DFT results

La4AgAu3 in Pm | rMS-RPBEl | DOS within ~0.4 eV of EF 0.847 states/eV per atom